Simulation summary

Q: What does RPBE give for substitutional Ni on Al sites at the Σ3 (112)[1-10] STGB in CsCl-structured RuAl (1.15 at/nm² of solute) (remark: not checked against measurements; a lower, rearranged form isn't counted)?
A: The segregation energy from the same sort of site in bulk RuAl (negative if bound) at the most stable site is -0.25 eV.